Calculated properties

LDA gives Al6N5P (space group P3m1) a density of states within about 0.4 eV of the Fermi energy of 0.083 states/eV per atom.